Formula & Case & Functional & Remark & Result \\
\hline
*NH$_3$ → *NH$_2$ + *H on C$_2$H$_5$*-precovered Ru(0001), 5.9 C$_2$H$_5$* nm⁻² & A = 1.02 nm² & harmonic transition-state theory on RPBE//rev-vdW-DF2 & the reactant is unbound in this method, so this means little & log10 of the forward rate constant in s⁻¹ (200 °C) 1.4; log10 of the forward rate constant in s⁻¹ (300 °C) 3.5; log10 of the forward rate constant in s⁻¹ (400 °C) 5.0 \\
step MoO$_2$Br$_2$* + Si* → MoO$_2$Br* + SiBr* on Mo(321) with a preadsorbed Si coverage of 5.4 nm⁻² & A = 1.11 nm² & harmonic transition-state theory on RPBE//rev-vdW-DF2 & it may split as it lands; may be too fast, as any rise to the separated fragments isn't counted & log10 of the forward rate constant in s⁻¹ (200 °C, per site at unit coverages) 6.4; log10 of the forward rate constant in s⁻¹ (300 °C, per site at unit coverages) 7.5; log10 of the forward rate constant in s⁻¹ (400 °C, per site at unit coverages) 8.3 \\
the reaction CHCCCO* → CHCC* + CO* on Ir(100) & - & harmonic transition-state theory on RPBE//rev-vdW-DF2 & - & log10 of the forward rate constant in s⁻¹ (200 °C) 8.8; log10 of the forward rate constant in s⁻¹ (300 °C) 9.6; log10 of the forward rate constant in s⁻¹ (400 °C) 10.2; log10 of the backward rate constant in s⁻¹ (300 °C, per site at unit coverages) 2.5 \\
reaction Rh(EtCp)(cod)* → Rh(cyclo[C(CHCH3)CHCHCHCH])(cod)* + H* on Rh(211) precovered with 7.3 CO per nm² & 1.78 nm² cell, cod: 1,5-cyclooctadiene & harmonic transition-state theory on optB88-vdW//rev-vdW-DF2 & the same calculation in rev-vdW-DF2 missed its lab check on clean surfaces' barriers; the barrier may be too high, as the path starts above the reactants' lowest state; may be too fast, as any rise to the separated fragments isn't counted & log10 of the forward rate constant in s⁻¹ (200 °C) -1.8; log10 of the forward rate constant in s⁻¹ (300 °C) 0.6; log10 of the forward rate constant in s⁻¹ (400 °C) 2.3; log10 of the reaction probability per collision from the gas (300 °C, if the layer doesn't block it) -1.3 \\